Calculations on ScI3 in R-3 (+3% biaxial strain in the (0001) plane) with rVV10 yield an energy difference ΔE with respect to the unstrained lattice of 8.275 meV per atom and a ⟨σ∥⟩ (tension positive) of 1.094 GPa.